Calculated properties

Formula; System; Functional; Remark; ¹⁷O C_Q [MHz]; EFG tensor asymmetry
InGaZnO4 (amorphous, low density, 5.24 g/cm³); "O atom (bonded to 4 In; 2.97 Å from the defect) at an O vacancy (charge 0; the missing O was bonded to 2 In and 1 Ga; nearest metals In at 2.4 Å, In at 2.5 Å, Ga at 3.1 Å, Ga at 3.4 Å and In at 3.5 Å)"; r2SCAN; "such values missed their lab check; a learned potential made the glass"; -2.69; 0.83